When CuGaSeTe in Cc is calculated with DFT-PBEsol (remark: doubtful: the gap is so narrow that the bands may be inverted), the mean electron effective mass is 0.03 m_e.

We ran mTASK on B2CTe in I-42d and found that its mean electron effective mass is 0.24 m_e.

When RbZnSb in P6₃/mmc is calculated with DFT-r2SCAN, the mean electron effective mass is 0.08 m_e.

We ran MGGAC on LiAgAl2S4 in I-4 and found that its mean electron effective mass is 0.48 m_e.